Task: estimate the r2SCAN+rVV10 result for the band of the bend of OH bonded to two Hf (the lower in wavenumber of 2 such; 2 modes per cell) at the reacting site before the step O-H* + Si(nPr)Cl3 → O-Si(nPr)Cl2* + HCl on hydroxylated m-HfO2(-111) surface (OH coverage: 2.3 nm⁻² terminal, 2.3 nm⁻² bridging) (1.3 nm² cell) (remark: such values missed their lab check in r2SCAN+rVV10).
Answer: harmonic band position averaged over modes with intensities as weights 936 1/cm and harmonic vibrational frequency upon H-to-D isotopic substitution 679 1/cm

Q: What does ωB97M-V//ωB97X-D3(BJ) give for the prereaction complex for gas-phase formation of Ta(PH2)I4 and HI from TaI5 and PH3 by protonolysis (singlet) (remark: not checked against measurements)?
A: The enthalpy at 298 K with respect to the infinitely separated reactants is -72.3 kJ mol⁻¹.

Q: What does r2SCAN give for the Ar interstitial in Al7BN8 (Cm) (an ordered alloy)?
A: The Bader charge on Ar for defect charge state q = 0 is -0.20 e, the Bader charge on Ar for defect charge state q = -1 is -0.16 e and the Bader charge on Ar for defect charge state q = -2 is -0.18 e.

Task: estimate the LAK on r2SCAN geometries result for InGaZnO4 (space group R3m) doped with 3.1×10²¹ cm⁻³ Sb on 25% of the Ga sites (crystal with Ga and Zn in separate layers, periodic array of neutral dopants, at the undoped r2SCAN lattice, site symmetry m, no spin-orbit coupling) (remark: not checked against measurements; other states lie between the host-like edges).
Answer: calculated bandgap from the top of the filled bands to the bottom of the empty bands in the doped cell, on the sampled k-mesh 2.670 eV

Q: What does r2SCAN+rVV10 give for one Re atom on free-standing monolayer 1T-ZrS2 with two S vacancies, one in each face and as close as they can be (remark: this method missed its lab check; includes a lasting relaxation of the sheet; the empty opening is metastable)?
A: The E_bind at the most favourable binding site, free-atom reference, positive when bound is 5.51 eV, the energy at the top of the pass-through barrier, relative to the atom far from the sheet is -4.27 eV, the adsorption energy at the most stable site relative to bulk Re, negative if more stable than the bulk is 2.45 eV, the relative energy of the pass-through transition state (zero: Re atom in its bulk) is 3.69 eV, the most favorable site energy, adatom on the perfect sheet as reference is -1.15 eV and the transition-state energy for passing through the sheet, relative to an adatom on the pristine sheet is 0.08 eV.

Q: What does PBE0-D3(BJ)/SMD//B3LYP-D4 give for the aqueous cleavage of the In-O bond of In(OH)2(H2O)-OGa(OH)2(H2O) (a cluster model of an oxide of In, Ga, Zn or Sn, such as IGZO or ITO) by F⁻ (3 further explicit waters, etchant at 1 mol/L, a path on which the metal first binds the new group) (remark: this method missed its lab check; the change with temperature is unreliable; the metal has fewer neighbors than in many solids, so may react far more easily than its film; the metal may hold too few waters; ωB97M-V's barriers on metals are below measured ones; forms with a further bridge, which can be much lower, were left out)?
A: The log10 of the Eyring rate constant per bond (s⁻¹) at 80 °C and 1 M etchant is 8.8.

Q: What does rev-vdW-DF2 give for CH2CH2OH adsorbate on Rh(111) with a preadsorbed Me-amd density of 2.5 nm⁻² (1.57 nm² cell, Me-amd: N,N'-dimethylacetamidinate)?
A: The shortest interfacial C–Rh bond, adsorbate C to surface Rh is 2.11 Å, the shortest interfacial O–Rh bond, adsorbate O to surface Rh is 2.30 Å, the max. C-H bond length (adsorbate) is 1.11 Å, the adsorbate C–C bond length is 1.51 Å, the carbon–oxygen bond length in the adsorbate is 1.45 Å and the oxygen–hydrogen bond length in the adsorbate is 1.00 Å.

Task: estimate the PBEsol on r2SCAN geometries result for an extra W atom in amorphous Ta3N5 (mean over cells' lowest sites) (remark: not checked against measurements; a learned potential made the glass; charge or spin leaves the guest in some cells; this method may prefer other sites; an electronic state is unsure).
Answer: trap level E_t − E_v (4+/2+) 1.04 eV

Q: What does r2SCAN give for barium-doped Hf0.5Zr0.5O2, antipolar orthorhombic phase (Pbca), 3.12% of cation sites doped, 1.56% of oxygen sites vacant as compensation (clamped to the polar phase's (111) plane at +1% biaxial strain, in its own lowest orientation, one quasi-random Zr16Hf15BaO63 cell) (remark: not checked against measurements)?
A: The smallest of the three pseudocubic lattice parameters is 5.069 Å, the intermediate-length cell edge in the pseudocubic setting is 5.133 Å and the longest pseudocubic axis is 5.301 Å.

Task: estimate the CCSD(T)//ωB97X-D3(BJ) result for the gas-phase dissociation WO2(OMe)2 → WO2(OMe) + OCH3 (remark: not checked against measurements).
Answer: bond strength (BDE, 0 K) 4.64 eV

Task: estimate the r2SCAN result for a Ga atom (bonded to 4 O; 3.67 Å from the defect) at interstitial H (charge +1; as a hydroxyl; nearest metals Zn at 2.4 Å, Ga at 2.5 Å, Ga at 2.8 Å, Ga at 2.8 Å and Ga at 2.9 Å) in amorphous Ga-Zn oxide (Ga:Zn = 2:1) (remark: such values missed their lab check; a learned potential made the glass; includes a lasting rearrangement of the glass).
Answer: NQCC C_Q for Ga-71 -11.7 MHz and quadrupolar asymmetry parameter η_Q 0.59

Task: estimate the ωB97X-D3(BJ) result for the gas-phase conversion of WBr5 to W(SiCl3)Br4 via silylation by SiHCl3 with release of HBr.
Answer: entropy change from separated reactants to the transition state on the doublet potential energy surface at 298 K and 1 bar -179.2 J/(mol K) and ZPE(TS) − ΣZPE(isolated reactants) for the doublet path -6.9 kJ mol⁻¹

Q: What does r2SCAN give for a Zn atom (bonded to 4 O; 2.34 Å from the defect) at interstitial H (charge -1; as a hydroxyl; nearest metals In at 2.3 Å, Zn at 2.3 Å, Zn at 2.6 Å, In at 2.7 Å and In at 2.8 Å) in amorphous In-Ga-Zn oxide (In:Ga:Zn = 3:1:1) (remark: not checked against measurements; a learned potential made the glass; it may ionize in a larger cell; metals trap two of the electrons, and in HSE06 such forms are almost never as stable as charge +1; without the cell's charged background, about 0.2 eV higher per unit of positive charge; with the core hole its sign may differ)?
A: The Zn 1s binding energy shift without final-state effects, relative to the Zn average in the defect-free film is 0.34 eV and the defect-induced initial-state shift in the Zn 1s binding energy of the same atom is 0.23 eV.

Q: What does LAK on r2SCAN geometries give for an O atom (bonded to 4 Zn at 1.87 to 2.02 Å) (the higher in coupling of 2 such) in a-Ga-Zn-O (cation ratio Ga:Zn = 1:5) (defect-free, quenched sample 6) (remark: such values missed their lab check; a learned potential made the glass)?
A: The nuclear quadrupole coupling constant C_Q of ¹⁷O is 2.31 MHz.

Q: What does HSE06 give for interstitial H in non-crystalline In-Ga oxide of metal ratio In:Ga = 2:1 (mean over 3 sites with 1 In + 1 Ga around the hydroxyl's O, Fermi level at the conduction band minimum, against ½H2) (remark: a learned potential made the glass; not checked against measurements)?
A: The energy of formation for charge state +1 is -1.18 eV.

Task: estimate the PW6B95-D3(BJ)//ωB97X-D3(BJ) result for the gas-phase reaction In(NH2)2F + NH3 → In(NH2)3 + HF.
Answer: enthalpy change of the reaction at 298 K 65.3 kJ mol⁻¹

Task: estimate the HSE06 on r2SCAN geometries result for an O atom (bonded to 4 In; 3.83 Å from the defect) at interstitial H (charge -1; as a hydroxyl; nearest metals Zn at 2.6 Å, Ga at 2.7 Å, In at 2.7 Å, In at 2.7 Å and Zn at 3.1 Å) in non-crystalline In–Ga–Zn oxide with [In]:[Ga]:[Zn] = 2:1:1 (remark: such values missed their lab check; a learned potential made the glass; it may ionize in a larger cell; metals trap two of the electrons, and in HSE06 such forms are almost never as stable as charge +1).
Answer: nuclear quadrupole coupling constant C_Q of ¹⁷O -2.36 MHz

Task: estimate the HSE06 on r2SCAN geometries result for zinc telluride (ZnTe) (F-43m) (in tension along [110], other stresses relaxed) (remark: on a coarse k-mesh that may miss the band edges).
Answer: bandgap at the r2SCAN peak stress 1.18 eV

Task: estimate the optB88-vdW//rev-vdW-DF2 result for the reaction Hf(Cp)* → Hf(cyclo[CCHCHCHCH])* + H* on Hf/N-terminated HfN(100) (remark: this method puts whole depositions too far uphill).
Answer: surface reaction energy ΔE, each adsorbate in its own cell -0.17 eV

Task: estimate the LAK on r2SCAN geometries result for a Ga atom (bonded to 4 O at 1.83 to 1.87 Å) (the higher in coupling of 2 such) in amorphous Ga2O3 (defect-free, quenched sample 6) (remark: such values missed their lab check; a learned potential made the glass).
Answer: NQCC C_Q for Ga-71 -12.1 MHz

Q: What does PBEsol ΔSCF on r2SCAN geometries give for the Co interstitial in alpha-aluminium oxide (charge -1, atom: O with 3 Al at 1.84 to 1.90 Å and 1 Co at 1.85 Å, 1.9 Å from the defect) (remark: such values missed their lab check)?
A: The ΔE_B(O 1s) relative to the perfect crystal is -1.04 eV.

Task: estimate the r2SCAN result for the H-N pair (H_i–N_O) in quartz-type germanium oxide (charge +1, C1 symmetry, local vibrational mode: the 2nd highest of 3, a bend or wag of H across its bond to N).
Answer: proportion of the vibrational mode's kinetic energy localised on the hydrogen of the defect 0.85, proportion of the vibrational mode's kinetic energy localised on the nitrogen of the defect 0.14 and tilt of the defect H atom's oscillation direction away from the c-axis 53 deg

Q: What does HISS give for an Ir substitutional on Zn in wurtzite zinc(II) oxide (net spin 2 μB at charge +1 and 3 μB at charge 0) (remark: a lower electronic state was found; one vibration describes it poorly; such values missed their lab check)?
A: The S (q = +1, from the q = 0 geometry) is 41, the energy of the effective phonon mode at charge +1, 1D configuration coordinate for the +1/0 transition is 39 meV, the energy of the effective phonon mode at charge 0, 1D configuration coordinate for the +1/0 transition is 36 meV and the PL band width W(0 K) for hole capture by the 0 state is 0.33 eV.

Q: What does harmonic transition-state theory on RPBE//rev-vdW-DF2 give for the reaction Si2Cl6* → SiCl2SiCl3* + Cl* on Ni/Si-terminated NiSi(111) precovered with 1.9 Me-amd per nm² (1.54 nm² cell, Me-amd: N,N'-dimethylacetamidinate) (remark: the search may have missed a lower arrangement of the layer; may be too fast, as any rise to the separated fragments isn't counted)?
A: The log10 of the reactive sticking probability at 300 °C, assuming no blocking by the layer is -17.7.